Simulation summary

CuAuSrGe2 (I-4m2, No. 119); optB88-vdW; electronic density of states near the Fermi level (within about 0.2 eV) 0.328 states/eV per atom
InPd (Pm-3m, No. 221), +0.75% [111] uniaxial strain; LAK; electronic density of states near the Fermi level (within about 0.2 eV) 0.328 states/eV per atom; Fermi velocity averaged over the Fermi surface 10.83 10⁵ m/s; E_strain 0.222 meV per atom; applied uniaxial stress (σ > 0 for tension) 0.816 GPa
NiZrSi (Imma, No. 74); SCAN; electronic density of states near the Fermi level (within about 0.2 eV) 0.853 states/eV per atom
BaCrF6 (R-3m), at 4 GPa; r2SCAN (remark: doubtful: the run may have ended in a false, metastable or unconverged electronic or spin state); electronic density of states near the Fermi level (within about 0.2 eV) 0.622 states/eV per atom